A (10-10) film of BaO (about 8 Å thick, with Ca for the outermost Ba) was studied in PBEsol+SOC, where its electron affinity equals 2.07 eV.
A freestanding sheet of InSe2 (C2/m) (3 layers thick) was studied in HSE06+D3, where its electron affinity equals 4.95 eV.
Within r²SCAN+D4, an AuCuGa2O4(11-20) slab (P-6m2) (d_slab = 4.5 Å) is found to have an electron affinity of 4.15 eV.
Within r²SCAN+D3(BJ)-ATM, a sheet of Te2As2S (P-1) (1 layer) is found to have an electron affinity of 4.79 eV.
A thin film exposing the (110) face of Cs2NaScH6 (roughly 9 Å in thickness, outermost H sites occupied by Br) was studied in DFT-PBEsol, where its electron affinity equals 3.70 eV.
Within DFT (LDA), a RbBeF3(001) slab (P212121) (d_slab = 6.3 Å) is found to have an electron affinity of 1.13 eV.
Within TM, a KGeO6I(11-20) slab (P312) (d_slab = 10.1 Å) is found to have an electron affinity of 5.03 eV.
a SrBiBS4(110) slab (C2/m) (d_slab = 11.2 Å) was studied in TASK, where its electron affinity equals 2.76 eV.